DFT results

Compound & System & Method & Absolute value of the imaginary frequency [cm⁻¹] & net charge of the first reactant fragment from Hirshfeld population analysis [e] \\
\hline
TS of the protolysis TiFI3(g) + HI(g) → TiI4(g) + HF(g) & reaction path with spin multiplicity 1 & ωB97X-D3(BJ) & 812 & -0.06 \\